Calculated properties

We ran r²SCAN+U on beta′-Gd2Mo3O12 and found that its ρ is 4.53 g/cm³ and its energy relative to the most stable decomposition products is 11 meV atom⁻¹. Measurements on Gd2Mo3O12 (phase not stated) find a density of 4.6 g/cm³. When ScIr2O6 in P42/mnm, No. 136 is calculated with r2SCAN, the ρ is 8.75 g/cm³, the energy relative to the most stable decomposition products is 20 meV atom⁻¹, the cohesive energy per atom is 5.61 eV/atom and the DOS at E_F is 0.40 per eV per atom. We ran r2SCAN on ZnBeSn2N4 in I-4 and found that its ρ is 6.27 g/cm³, its energy relative to the most stable decomposition products is 60 meV atom⁻¹ and its cohesive energy per atom is 4.11 eV/atom. When Sr3AsP2 in P-62m is calculated with r2SCAN, the ρ is 3.77 g/cm³, the energy relative to the most stable decomposition products is 10 meV atom⁻¹ and the cohesive energy per atom is 3.76 eV/atom. When CuMn5Te8 in F-43m is calculated with r²SCAN+rVV10, the ρ is 6.04 g/cm³, the energy relative to the most stable decomposition products is 26 meV atom⁻¹, the cohesive energy per atom is 3.36 eV/atom and the DOS at E_F is 0.36 per eV per atom. When FeB-type YNi is calculated with r2SCAN, the ρ is 6.10 g/cm³, the energy relative to the most stable decomposition products is -27 meV atom⁻¹, the cohesive energy per atom is 4.76 eV/atom and the DOS at E_F is 0.70 per eV per atom. When Fe13Rh3 in P4/mmm, No. 123 is calculated with r2SCAN, the ρ is 8.68 g/cm³, the energy relative to the most stable decomposition products is 5 meV atom⁻¹, the cohesive energy per atom is 4.93 eV/atom and the DOS at E_F is 0.39 per eV per atom. When ThAl3 in P63/mmc, No. 194 is calculated with r2SCAN, the ρ is 6.12 g/cm³, the energy relative to the most stable decomposition products is -36 meV atom⁻¹, the cohesive energy per atom is 4.61 eV/atom and the DOS at E_F is 0.55 per eV per atom. Experimentally, it has a density of 6.14 g/cm³ (hexagonal, powder, experimental density; X-ray density is identical). We ran r²SCAN+rVV10 on Cd4MnTe5 in I-4 and found that its ρ is 5.60 g/cm³, its energy relative to the most stable decomposition products is 7 meV atom⁻¹ and its cohesive energy per atom is 2.65 eV/atom. When CaGe(BO3)2 in R-3, No. 148 is calculated with r2SCAN, the ρ is 3.82 g/cm³, the energy relative to the most stable decomposition products is -1 meV atom⁻¹ and the cohesive energy per atom is 6.11 eV/atom. We ran r²SCAN+rVV10 on Na3ScCl6 in P21/c and found that its ρ is 2.37 g/cm³, its energy relative to the most stable decomposition products is -5 meV atom⁻¹ and its cohesive energy per atom is 3.85 eV/atom. When NdNiC2 in Amm2 is calculated with r2SCAN, the ρ is 7.12 g/cm³, the energy relative to the most stable decomposition products is -66 meV atom⁻¹ and the DOS at E_F is 0.38 per eV per atom. When AlN is calculated with r²SCAN+rVV10, the ρ is 3.29 g/cm³, the energy relative to the most stable decomposition products is -1665 meV atom⁻¹ and the cohesive energy per atom is 5.96 eV/atom. In the lab, it shows a density of 3.25 g/cm³ (ceramic) and a cohesive energy of 5.76 eV per atom (heats of formation). We ran r2SCAN on Zr2NiAs2 in P63/mmc, No. 194 and found that its ρ is 7.41 g/cm³, its energy relative to the most stable decomposition products is -32 meV atom⁻¹, its cohesive energy per atom is 5.50 eV/atom and its DOS at E_F is 0.16 per eV per atom. We ran r²SCAN+U on VB2O4 in C2/c and found that its ρ is 4.04 g/cm³ and its energy relative to the most stable decomposition products is -21 meV atom⁻¹. We ran r2SCAN on Sc3S4 in Cmmm, No. 65 and found that its ρ is 3.13 g/cm³, its energy relative to the most stable decomposition products is 6 meV atom⁻¹, its cohesive energy per atom is 5.61 eV/atom and its DOS at E_F is 0.26 per eV per atom.